Calculated properties

Formula  Method  Bulk modulus [GPa]
half-Heusler GaPtTa  r2SCAN  194